DFT results

supported Nb_4 cluster on a single layer of MoS2, not reacted with the substrate / rev-vdW-DF2 (remark: the same calculation in r2SCAN+rVV10 missed its lab check; rests on an intact structure that is metastable against reacting with the surface) / energy of the heaped or upright form less the flat-lying form: -0.92 eV
Cu3 adsorbed on the α-cristobalite SiO2(101) surface with 4.9 Si-H groups per nm², not reacted with the substrate / PBEsol (remark: the same calculation in r2SCAN+rVV10 missed its lab check; rests on an intact structure that is metastable against reacting with the surface; the flat form may be barely stable, or a saddle) / energy of the heaped or upright form less the flat-lying form: 0.41 eV
Bi_5 on H-terminated Si(100)-(2×1), one H per dimer atom, not reacted with the substrate / r2SCAN+rVV10 (remark: this method missed its lab check; the flat form isn't level) / energy of the heaped or upright form less the flat-lying form: -1.07 eV
a 4-atom Co cluster on Ti(0001), unreacted with the surface / RPBE (remark: the same calculation in r2SCAN+rVV10 missed its lab check; the slab's magnetism may be an artefact; its magnetic state differs between methods) / energy of the heaped or upright form less the flat-lying form: 2.22 eV